Calculated properties

formula; space group; system; functional; remark; result
FePd3Cu; Cmcm; -; HSE06; doubtful: it includes the strain energy of another functional's geometry; formation energy -0.3 eV/atom
ordered Mg0.8Zn0.2Se; R3m; (11-20)-oriented surface, 8.3 Å thick film; LDA; -; electron affinity 3.7 eV
PdAuNiSn2; P3m1; (11-20)-oriented surface, 6.5 Å thick film; r2SCAN; -; work function 4.5 eV
ordered W1.5Mo1.5Al; Pmm2; -; r2SCAN; -; formation energy -0.2 eV/atom
Pd8CuIn2; C2/m; -; r2SCAN; -; formation energy -0.3 eV/atom
TiTaRu2; Cmmm; neutral Ru vacancy (8-fold site), 24-atom cell, from the pure elements; HSE06; doubtful: it includes the strain energy of another functional's geometry; formation energy 2.0 eV
BaScAgSe3; P21/m; -; PBEsol; -; electron effective mass 0.49 m_e
Pt2Cu5; C2/c; (001)-oriented surface, 13.6 Å thick film; PBEsol; -; work function 4.8 eV
CoPtNiSi6; P3m1; neutral Ni monovacancy, supercell of 36 atoms; LDA; -; density of states within about 0.4 eV of the Fermi level 0.254 states/eV per atom
TiAl3-type TaNi3; -; (100)-oriented surface, 3.6 Å thick film; r2SCAN; -; density of states within about 0.2 eV of the Fermi level 1.300 states/eV per atom
MgCu5; P6/mmm; neutral Mg monovacancy, supercell of 36 atoms; r2SCAN; -; density of states within about 0.4 eV of the Fermi level 0.315 states/eV per atom
MgCd2Hg2Te5; Imm2; (010) surface, 6.9 Å film; optB88-vdW; doubtful: it includes the strain energy of another functional's geometry; surface energy 0.4 J/m2
BaGeO3; P212121; (100) surface, 6.8 Å film; PBEsol; -; calculated band gap 3.6 eV
Fr2RbLuF6; Fm-3m; (110)-oriented surface, 13.6 Å thick film; HSE06; -; calculated smallest direct gap 6.965 eV
TaWMo3; Cm; -; PET-OMAD-S (machine-learned potential); -; bulk modulus 251 GPa
Ge2Si; C2; -; LDA; -; "calculated widest gap near the Fermi level 0.624 eV; calculated gap between filled and empty levels 0.624 eV"